{"formula": "In2AlP2As", "sg": "#156", "case": "neutral V_In (site 1 of 4), 48-atom supercell, elemental reference states", "xc": "r²SCAN", "remark": "doubtful", "E_f [eV]": 3.6}
{"formula": "LiSnAs", "sg": "R-3m", "xc": "HSE06", "remark": "doubtful: it includes the strain energy of another functional's geometry", "enthalpy of formation [eV per atom]": -0.4}
{"formula": "BaNiO3", "sg": "#186", "case": "Be_O, doped with 4.17% beryllium", "xc": "PBEsol+DMFT", "largest long-lived d-shell local moment in the paramagnetic state [μB]": 0.925, "largest instantaneous d-shell magnetic moment [μB]": 1.321}
{"formula": "Zr3Au3Cu2", "sg": "P-62m", "case": "Hf substituting for Zr, 1 in 9", "xc": "LDA", "electronic DOS in a window of about ±0.4 eV centered on the Fermi energy [states/eV per atom]": 0.909}
{"formula": "TiNb(110)", "sg": "#123", "case": "7.2 Å thin film", "xc": "SOGGA", "vacuum work function [eV]": 4.8}
{"formula": "VO(001)", "sg": "#129", "case": "17.9 Å thin film", "xc": "HSE06", "theoretical band-gap energy [eV]": 0.0}
{"formula": "Ge2SnTe4", "sg": "#12", "xc": "PBEsol", "lowest zone-center optical phonon frequency (negative if imaginary) [cm^-1]": 47.93}
{"formula": "K2CaSnO4", "sg": "P2/m", "case": "neutral Sn vacancy, 32-atom cell", "xc": "HSE06", "theoretical width of the largest electronic gap close to E_F [eV]": 2.013, "theoretical ε(lowest unoccupied) − ε(highest occupied) [eV]": 0.630, "total spin moment m_s of the cell [μB]": 4, "largest single-site spin moment (m_max) [μB]": 0.886}
{"formula": "PbCdSn2Se4", "sg": "C2/m", "xc": "PET-MAD-S 1.6 (machine-learned potential)", "Voigt–Reuss–Hill shear modulus [GPa]": 21.41, "Young's modulus E in the Hill approximation [GPa]": 55.61, "Voigt-Reuss-Hill Poisson ratio ν_VRH": 0.299, "polycrystalline longitudinal sound velocity [km s⁻¹]": 3.329, "polycrystalline transverse sound velocity [km s⁻¹]": 1.783, "θ_D from elastic constants [K]": 197.8}
{"formula": "FeCo3Ni", "sg": "#160", "case": "Ru_Fe, site fraction 1/7", "xc": "PBEsol", "electronic DOS in a window of about ±0.4 eV centered on the Fermi energy [states/eV per atom]": 1.246, "spin polarization near the Fermi level [%]": -37.99, "total spin moment m_s of the cell [μB]": 51.1, "largest single-site spin moment (m_max) [μB]": 2.179}
{"formula": "La3CuAl3Si2", "sg": "#157", "case": "neutral V_Al, cell size N_atoms = 27", "xc": "r2SCAN+D3(BJ)-ATM", "electronic DOS in a window of about ±0.4 eV centered on the Fermi energy [states/eV per atom]": 0.442}
{"formula": "Au4InSb", "sg": "#216", "xc": "LDA", "remark": "doubtful: it includes the strain energy of another functional's geometry", "enthalpy of formation [eV per atom]": 0.1}
{"formula": "HfZrTiPd4As4", "sg": "#1", "case": "neutral V_Pd (site 4 of 4), 33-atom supercell, elemental reference states", "xc": "r²SCAN", "E_f [eV]": 0.9}
{"formula": "NiGe4", "sg": "P4/nbm", "case": "(101) surface, 5.7 Å film", "xc": "vdW-DF-C09", "vacuum work function [eV]": 4.4}
{"formula": "Mg6Bi2N", "sg": "#225", "xc": "MACE-MPA-0 (machine-learned potential)", "bulk elastic modulus [GPa]": 45}
{"formula": "Nb4Au(001)", "sg": "#12", "case": "21.7 Å thin film", "xc": "HSE06", "theoretical band-gap energy [eV]": 0.0}
{"formula": "VTl2F4", "sg": "#139", "xc": "PBEsol", "electronic DOS in a window of about ±0.4 eV centered on the Fermi energy [states/eV per atom]": 0.490, "spin polarization near the Fermi level [%]": 69.10}
{"formula": "MnP-type IrSi(110)", "sg": "#62", "case": "9.8 Å thin film", "xc": "PET-MAD-S 1.6 (machine-learned potential)", "surface energy γ [J m⁻²]": 2.3}
{"formula": "wurtzite CdTe", "sg": "P63mc", "case": "Co substituting for Cd, 1 in 18", "xc": "PBEsol0", "total spin moment m_s of the cell [μB]": 3, "largest single-site spin moment (m_max) [μB]": 2.490}
{"formula": "BaAgBiSe3", "sg": "#11", "case": "Sb_Bi, site fraction 1/4", "xc": "SCAN", "theoretical width of the largest electronic gap close to E_F [eV]": 0.945, "theoretical ε(lowest unoccupied) − ε(highest occupied) [eV]": 0.945}
{"formula": "YIr4Ge6(001)", "sg": "#121", "case": "8.9 Å thin film", "xc": "rev-vdW-DF2", "remark": "doubtful: it includes the strain energy of another functional's geometry", "surface energy γ [J m⁻²]": 1.3}
{"formula": "ScNi4As2", "sg": "#136", "case": "Y_Sc, site fraction 1/4", "xc": "r2SCAN+rVV10", "substitutional energy [eV]": -0.3}
{"formula": "Cs4Se2Te3S", "sg": "#1", "xc": "PBEsol", "remark": "doubtful", "hole conductivity effective mass (directional harmonic mean) [m0]": 1.556}
{"formula": "HfTaAg(101)", "sg": "#129", "case": "12.8 Å thin film", "xc": "r²SCAN", "electronic DOS in a window of about ±0.2 eV centered on the Fermi energy [states/eV per atom]": 0.919}